Computed values

According to r2SCAN, rock-salt ThS has an E_f of -2.04 eV atom⁻¹. Measurements on it find a formation enthalpy of -94.5 kcal/mol (single crystal, 298 K).

According to PBE, YBeBr (space group P-3m1) has a ρ of 3.85 g/cm^3, a formation energy ΔE_cp relative to the most competing phases of 21 meV/atom, an E_coh of 4.00 eV atom⁻¹ and an electronic DOS g(E_F) of 0.74 per eV per atom.

At the r2SCAN, averaged at 300 K level, tetragonal BaBi2Sb2O9 (space group I4/mmm) shows an average hole effective mass of 1.88 m0.

At the HSE06 level, trigonal Mg3OsH8 (space group P-3m1) shows a calculated band gap of 4.07 eV.

At the HSE06 level, YCu2ScTe4 (space group P2/m) shows a magnetization M of 0.00 μ_B/atom.

According to r2SCAN, cubic LiCu3N (space group Pm-3m) has a ρ of 6.12 g/cm^3, a formation energy ΔE_cp relative to the most competing phases of 289 meV/atom, an E_coh of 3.48 eV atom⁻¹ and an electronic DOS g(E_F) of 0.28 per eV per atom.

At the r2SCAN level, W3O6(BO3)2 (space group P2) shows a formation energy ΔE_cp relative to the most competing phases of 37 meV/atom.

At the r2SCAN level, cubic Nb2TcBe (space group Fm-3m) shows a ρ of 8.04 g/cm^3, a formation energy ΔE_cp relative to the most competing phases of 322 meV/atom and an electronic DOS g(E_F) of 1.21 per eV per atom.